Formula, Space group, Method, Result
YRh2Ga2, I4/mmm, r2SCAN, real part of the dielectric function at 633 nm -1.5; dielectric loss factor ε″ at 633 nm wavelength 18
Na3NpO4(OH)2·6H2O, C2/c, r2SCAN + spin-orbit coupling, spin-splitting energy ΔE (VB) 0.00 meV; k-linear spin-splitting coefficient of the valence band 0.00 eV Å; conduction-band spin splitting 0.00 meV; linear spin-splitting coefficient of the conduction band 0.00 eV Å
half-Heusler YAuSn, F-43m, r2SCAN, stiffness coefficient c11 143 GPa; stiffness coefficient c12 61.9 GPa; stiffness coefficient c44 49.6 GPa
PdSbSe4, C2/m, r2SCAN+rVV10, ⟨q_Bader⟩(Pd) 0.32 e; ⟨q_Bader⟩(Sb) 1.13 e; ⟨q_Bader⟩(Se) -0.36 e